DFT results

Within rev-vdW-DF2, hexagonal NbMoS4 in P-6m2 (remark: doubtful) is found to have a density of states within about 0.4 eV of the Fermi level of 0.360 states/eV per atom.
A 2D sheet of HfSe2 (under -0.8% of biaxial strain in its plane) was studied in LDA, where its electron affinity equals 5.34 eV.
orthorhombic Ta2WCN2 in Amm2 was studied in revPBE, where its computed band gap equals 0.00 eV.
A thin (100)-oriented layer of CoFe (about 8 Å thick, with Pt for the outermost Fe) was studied in r2SCAN, where its density of states within about 0.2 eV of the Fermi level equals 0.689 states/eV per atom and its largest spin moment on one atom equals 3.064 μB.
A (11-20) slab of rhombohedral ZrRuN2 in R-3m (6.6 Å film) was studied in PBEsol (remark: doubtful: it includes the strain energy of another functional's geometry), where its surface energy equals 3.01 J/m².
Within PBEsol, a (11-20) slab of α-Ti (4.3 Å film) is found to have a surface energy of 2.06 J/m². In the lab, Ti (P63/mmc) shows a mean surface energy of 1.7 J/m².
Within LAK, Al2B2P3Sb in P1 is found to have a density of states within about 0.4 eV of the Fermi level of 0.164 states/eV per atom.
A Bi_Zr center in trigonal ordered Hf0.5Zr0.5N in P-3m1 (1 in 8) was studied in PBEsol, where its density of states within about 0.4 eV of the Fermi level equals 0.249 states/eV per atom.